Calculated properties

| crystal | symmetry | system | theory | substitution energy [eV] |
|---|---|---|---|---|
| CSi | P3m1, trigonal | substitutional N on the C site (N_{C}) (site 2 of 5), 1 out of 20 | PET-OMAD-S+D3(BJ) (machine-learned potential) | -1.59 |